Calculated properties

## Fe3O4 in Imma
r²SCAN+U results
energy lowering from the trial's own spin structure to the most stable one found, whether collinear or non-collinear: 2.0 meV per magnetic atom
energy gain of noncollinear order at fixed geometry: 1.6 meV per magnetic atom
energy lowering from the most stable collinear to a non-collinear spin structure: 2.0 meV per magnetic atom
energy of the FM state above the lowest magnetic order (collinear or noncollinear): 180 meV per magnetic atom

## Mn2MoO6 in #8
r²SCAN+U results
energy lowering from the trial's own spin structure to the most stable one found, whether collinear or non-collinear: 0.0 meV per magnetic atom
energy gain of noncollinear order at fixed geometry: 0.0 meV per magnetic atom
energy lowering from the most stable collinear to a non-collinear spin structure: 0.0 meV per magnetic atom
energy gain of noncoplanar order over the lowest coplanar or collinear state: 0.0 meV per magnetic atom
energy of the FM state above the lowest magnetic order (collinear or noncollinear): 0.0 meV per magnetic atom
magnetisation μ₀M with spins free to rotate: 0.77 T

## SrBiMnFeO6 in R3
r²SCAN+U results
energy lowering from the trial's own spin structure to the most stable one found, whether collinear or non-collinear: 0.0 meV per magnetic atom
energy gain of noncollinear order at fixed geometry: 0.0 meV per magnetic atom
energy lowering from the most stable collinear to a non-collinear spin structure: 0.0 meV per magnetic atom
energy gain of noncoplanar order over the lowest coplanar or collinear state: 0.0 meV per magnetic atom
energy of the FM state above the lowest magnetic order (collinear or noncollinear): 0.0 meV per magnetic atom
magnetisation μ₀M with spins free to rotate: 0.80 T

## FeRhO3 in #194
r²SCAN+U results
energy lowering from the trial's own spin structure to the most stable one found, whether collinear or non-collinear: 19.7 meV per magnetic atom
energy gain of noncollinear order at fixed geometry: 22.5 meV per magnetic atom
angle between the closest noncollinear magnetic moments: 120 degrees
energy lowering from the most stable collinear to a non-collinear spin structure: 19.7 meV per magnetic atom
energy gain of noncoplanar order over the lowest coplanar or collinear state: 0.0 meV per magnetic atom
energy of the FM state above the lowest magnetic order (collinear or noncollinear): 282 meV per magnetic atom

## FeOF in P63/mmc
r²SCAN+U results
energy lowering from the trial's own spin structure to the most stable one found, whether collinear or non-collinear: 13.0 meV per magnetic atom
energy gain of noncollinear order at fixed geometry: 18.6 meV per magnetic atom
angle between the closest noncollinear magnetic moments: 120 degrees
energy lowering from the most stable collinear to a non-collinear spin structure: 13.0 meV per magnetic atom
energy gain of noncoplanar order over the lowest coplanar or collinear state: 0.0 meV per magnetic atom
energy of the FM state above the lowest magnetic order (collinear or noncollinear): 280 meV per magnetic atom

## Fe3In2GaO9 in #193
r²SCAN+U results
energy lowering from the trial's own spin structure to the most stable one found, whether collinear or non-collinear: 16.1 meV per magnetic atom
energy gain of noncollinear order at fixed geometry: 19.5 meV per magnetic atom
angle between the closest noncollinear magnetic moments: 120 degrees
energy lowering from the most stable collinear to a non-collinear spin structure: 16.0 meV per magnetic atom
energy gain of noncoplanar order over the lowest coplanar or collinear state: 0.0 meV per magnetic atom
energy of the FM state above the lowest magnetic order (collinear or noncollinear): 234 meV per magnetic atom

## CuCoO2 in #29
r²SCAN+U results
energy lowering from the trial's own spin structure to the most stable one found, whether collinear or non-collinear: 0.0 meV per magnetic atom
energy gain of noncollinear order at fixed geometry: 0.0 meV per magnetic atom
energy lowering from the most stable collinear to a non-collinear spin structure: 0.0 meV per magnetic atom
energy gain of noncoplanar order over the lowest coplanar or collinear state: 0.0 meV per magnetic atom
energy of the FM state above the lowest magnetic order (collinear or noncollinear): 132 meV per magnetic atom
magnetisation μ₀M with spins free to rotate: 0.00 T

## TiTcO4 in #1
r²SCAN+U results
energy lowering from the trial's own spin structure to the most stable one found, whether collinear or non-collinear: 3.6 meV per magnetic atom
energy gain of noncollinear order at fixed geometry: 0.9 meV per magnetic atom
angle between the closest noncollinear magnetic moments: 129 degrees
energy lowering from the most stable collinear to a non-collinear spin structure: 3.6 meV per magnetic atom
energy gain of noncoplanar order over the lowest coplanar or collinear state: 0.0 meV per magnetic atom
energy of the FM state above the lowest magnetic order (collinear or noncollinear): 108 meV per magnetic atom

## Cu2WReO6 in #148
r²SCAN+U results
energy lowering from the trial's own spin structure to the most stable one found, whether collinear or non-collinear: 0.0 meV per magnetic atom
energy gain of noncollinear order at fixed geometry: 0.0 meV per magnetic atom
energy lowering from the most stable collinear to a non-collinear spin structure: 0.0 meV per magnetic atom
energy gain of noncoplanar order over the lowest coplanar or collinear state: 0.0 meV per magnetic atom
energy of the FM state above the lowest magnetic order (collinear or noncollinear): 103 meV per magnetic atom
magnetisation μ₀M with spins free to rotate: 0.00 T

## Li3Mg2Mo3O8 in #199
r²SCAN+U results
energy lowering from the trial's own spin structure to the most stable one found, whether collinear or non-collinear: 11.4 meV per magnetic atom
energy gain of noncollinear order at fixed geometry: 22.6 meV per magnetic atom
energy lowering from the most stable collinear to a non-collinear spin structure: 0.0 meV per magnetic atom
energy gain of noncoplanar order over the lowest coplanar or collinear state: 0.0 meV per magnetic atom
energy of the FM state above the lowest magnetic order (collinear or noncollinear): 213 meV per magnetic atom
magnetisation μ₀M with spins free to rotate: 0.00 T

## Na2Mn3SiO6 in #162
r²SCAN+U results
energy lowering from the trial's own spin structure to the most stable one found, whether collinear or non-collinear: 32.5 meV per magnetic atom
energy gain of noncollinear order at fixed geometry: 37.2 meV per magnetic atom
angle between the closest noncollinear magnetic moments: 120 degrees
energy lowering from the most stable collinear to a non-collinear spin structure: 29.5 meV per magnetic atom
energy gain of noncoplanar order over the lowest coplanar or collinear state: 0.0 meV per magnetic atom
energy of the FM state above the lowest magnetic order (collinear or noncollinear): 289 meV per magnetic atom

## copper(II) diselenite (CuSe2O5) in #15
r²SCAN+U+rVV10 results
energy lowering from the trial's own spin structure to the most stable one found, whether collinear or non-collinear: 0.0 meV per magnetic atom
energy gain of noncollinear order at fixed geometry: 0.0 meV per magnetic atom
energy lowering from the most stable collinear to a non-collinear spin structure: 0.0 meV per magnetic atom
energy gain of noncoplanar order over the lowest coplanar or collinear state: 0.0 meV per magnetic atom
energy of the FM state above the lowest magnetic order (collinear or noncollinear): 17 meV per magnetic atom
magnetisation μ₀M with spins free to rotate: 0.00 T

## Ca2Fe6O11 in #166
r2SCAN results
energy lowering from the trial's own spin structure to the most stable one found, whether collinear or non-collinear: 18.1 meV per magnetic atom
energy gain of noncollinear order at fixed geometry: 21.9 meV per magnetic atom
angle between the closest noncollinear magnetic moments: 120 degrees
energy lowering from the most stable collinear to a non-collinear spin structure: 17.7 meV per magnetic atom
energy gain of noncoplanar order over the lowest coplanar or collinear state: 0.0 meV per magnetic atom
energy of the FM state above the lowest magnetic order (collinear or noncollinear): 433 meV per magnetic atom

## NaFe3Pt2O9 in R-3c
r²SCAN+U results
energy lowering from the trial's own spin structure to the most stable one found, whether collinear or non-collinear: 17.6 meV per magnetic atom
energy gain of noncollinear order at fixed geometry: 20.0 meV per magnetic atom
angle between the closest noncollinear magnetic moments: 120 degrees
energy lowering from the most stable collinear to a non-collinear spin structure: 17.6 meV per magnetic atom
energy gain of noncoplanar order over the lowest coplanar or collinear state: 0.0 meV per magnetic atom
energy of the FM state above the lowest magnetic order (collinear or noncollinear): 244 meV per magnetic atom

## Cu5FeRh6O13 in #187
r²SCAN+U results
energy lowering from the trial's own spin structure to the most stable one found, whether collinear or non-collinear: 21.8 meV per magnetic atom
energy gain of noncollinear order at fixed geometry: 26.2 meV per magnetic atom
angle between the closest noncollinear magnetic moments: 120 degrees
energy lowering from the most stable collinear to a non-collinear spin structure: 21.8 meV per magnetic atom
energy gain of noncoplanar order over the lowest coplanar or collinear state: 0.0 meV per magnetic atom
magnetisation μ₀M with spins free to rotate: 0.00 T

## SrMn3O4 in #215
r²SCAN+U results
energy lowering from the trial's own spin structure to the most stable one found, whether collinear or non-collinear: 11.8 meV per magnetic atom
energy gain of noncollinear order at fixed geometry: 13.1 meV per magnetic atom
angle between the closest noncollinear magnetic moments: 120 degrees
energy lowering from the most stable collinear to a non-collinear spin structure: 11.0 meV per magnetic atom
energy gain of noncoplanar order over the lowest coplanar or collinear state: 0.0 meV per magnetic atom
energy of the FM state above the lowest magnetic order (collinear or noncollinear): 118 meV per magnetic atom